Calculated properties

crystal & space group & system & theory & result \\
\hline
RbKHgP & P63mc & on the lattice of RbKNaP & DFT (PBEsol) & density of states within about 0.2 eV of the Fermi level 0.690 states/eV per atom \\
Hf₃Ni₂Cu & No. 123 & - & hybrid DFT (HSE06) & density of states within about 0.2 eV of the Fermi level 0.693 states/eV per atom; shear modulus (Hill average) 43.76 GPa; Young's modulus (Hill average) 119.4 GPa; elastic constant C11 216.8 GPa; elastic constant C12 115.6 GPa; elastic constant C13 111.4 GPa \\
Pd₅In & No. 189 & in the unit cell of Ag₅In & DFT (PBEsol) & density of states within about 0.2 eV of the Fermi level 0.995 states/eV per atom; Drude plasma energy (mean over directions) 4.110 eV; Drude plasma energy (in the basal plane) 4.336 eV; Drude plasma energy (along c) 3.614 eV; resistivity times mean free path, ρλ (mean over directions) 11.27 10⁻¹⁶ Ω m²; resistivity times mean free path, ρλ (in the basal plane) 9.775 10⁻¹⁶ Ω m² \\
Zn3PdAg & C2/c & at 2.5 GPa & DFT (PBEsol) & density of states within about 0.2 eV of the Fermi level 0.281 states/eV per atom \\
Au₂Zn & No. 36 & - & r²SCAN-L & density of states within about 0.2 eV of the Fermi level 0.284 states/eV per atom \\
WMo & No. 65 & - & AM05 & density of states within about 0.2 eV of the Fermi level 0.540 states/eV per atom; mean Fermi velocity 7.773 10⁵ m/s \\
NbRuSi₂ & No. 129 & - & HSE12s & density of states within about 0.2 eV of the Fermi level 0.473 states/eV per atom \\
Ru₅GeSi₄ & No. 123 & - & r²SCAN+rVV10+SOC & density of states within about 0.2 eV of the Fermi level 0.096 states/eV per atom \\
RuWN & Imma & - & BEEF-vdW & density of states within about 0.2 eV of the Fermi level 0.653 states/eV per atom \\
PdGa & Pm-3m & - & HSEsol & density of states within about 0.2 eV of the Fermi level 0.300 states/eV per atom; mean Fermi velocity 10.29 10⁵ m/s \\
Ru₅Ni & No. 187 & 20 GPa & WC & density of states within about 0.2 eV of the Fermi level 0.896 states/eV per atom \\
Ru2Si & P-62m & on the lattice of Co2Si & DFT (r2SCAN) & density of states within about 0.2 eV of the Fermi level 0.502 states/eV per atom \\
Sn₄O & No. 221 & - & DFT (PBEsol) & density of states within about 0.2 eV of the Fermi level 0.300 states/eV per atom \\
Sn₂TiSe₄Te₂ & No. 12 & 1.5 GPa & optB86b-vdW & density of states within about 0.2 eV of the Fermi level 0.398 states/eV per atom \\
AgZrPd₂ & No. 123 & in the unit cell of MgZrPd₂ & DFT (r2SCAN) & density of states within about 0.2 eV of the Fermi level 0.607 states/eV per atom; mean Fermi velocity 4.404 10⁵ m/s \\
PdNiTe₄ & No. 10 & - & rSCAN & density of states within about 0.2 eV of the Fermi level 0.462 states/eV per atom \\
CaPdCuGa2 & I-4m2 & - & SCAN & density of states within about 0.2 eV of the Fermi level 0.415 states/eV per atom \\
LaIrGaN & No. 129 & - & DFT (PBEsol) & density of states within about 0.2 eV of the Fermi level 0.376 states/eV per atom \\
Rh₂AgSn & No. 225 & - & SCAN & density of states within about 0.2 eV of the Fermi level 0.395 states/eV per atom; mean Fermi velocity 5.306 10⁵ m/s \\
Mo3In & P4/mmm & - & SCAN & density of states within about 0.2 eV of the Fermi level 0.591 states/eV per atom; mean Fermi velocity 3.471 10⁵ m/s \\
MnOsAl & P4/nmm & +1% uniaxial strain along [100] & LDA (VWN) & density of states within about 0.2 eV of the Fermi level 0.920 states/eV per atom \\
gray tin (Sn) & - & -3% strain along the [110] axis, no transverse cell relaxation & WC & density of states within about 0.2 eV of the Fermi level 0.075 states/eV per atom \\
Ti₂NSb & No. 194 & - & MS2 & density of states within about 0.2 eV of the Fermi level 0.505 states/eV per atom \\
ZrHf₃Al₂C₂ & No. 156 & in the unit cell of ZrNb₃Al₂C₂ & HISS & density of states within about 0.2 eV of the Fermi level 0.256 states/eV per atom \\
CaIn4Bi2 & C2/m & - & DFT (PBEsol) & density of states within about 0.2 eV of the Fermi level 0.486 states/eV per atom; shear modulus (Hill average) 11.29 GPa; Young's modulus (Hill average) 31.19 GPa; Poisson's ratio (Hill average) 0.381; longitudinal speed of sound in a polycrystal 2.717 km/s; transverse speed of sound in a polycrystal 1.190 km/s \\
AuTe₂S & No. 8 & - & HISS & density of states within about 0.2 eV of the Fermi level 0.166 states/eV per atom; mean Fermi velocity 9.334 10⁵ m/s \\
D022 TaAl3 & I4/mmm & -1.5% biaxial strain in the (100) plane, other dimensions held & DFT (PBEsol) & density of states within about 0.2 eV of the Fermi level 0.161 states/eV per atom; mean Fermi velocity 3.305 10⁵ m/s; energy relative to the unstrained cell 7.678 meV/atom; mean in-plane stress, positive in tension -5.407 GPa \\
Zr₂MoAu & No. 225 & (001) in-plane biaxial strain of +3% & DFT (PBEsol) & density of states within about 0.2 eV of the Fermi level 0.825 states/eV per atom; mean Fermi velocity 3.811 10⁵ m/s; energy relative to the unstrained cell 18.43 meV/atom; mean in-plane stress, positive in tension 5.416 GPa \\
BaAg₂ZnSn & No. 44 & - & r²SCAN-L & density of states within about 0.2 eV of the Fermi level 0.347 states/eV per atom \\
GeSiC & Imm2 & +3% uniaxial strain along [100] & DFT (PBEsol) & density of states within about 0.2 eV of the Fermi level 0.061 states/eV per atom; energy relative to the unstrained cell 6.898 meV/atom; uniaxial stress, positive in tension 5.738 GPa \\
Sr₂NbO₄ & No. 139 & under uniaxial strain of -1% in the [110] direction & HSEsol & density of states within about 0.2 eV of the Fermi level 0.274 states/eV per atom; energy relative to the unstrained cell 0.533 meV/atom; uniaxial stress, positive in tension -1.200 GPa \\
Mn₃Ga₂Al & No. 65 & applied [010]–[001] shear of +3% & DFT (r2SCAN) & density of states within about 0.2 eV of the Fermi level 0.454 states/eV per atom; spin polarisation near the Fermi level -33.65 %; largest spin moment on one atom 3.000 μB; energy relative to the unstrained cell 3.625 meV/atom; shear stress 2.922 GPa \\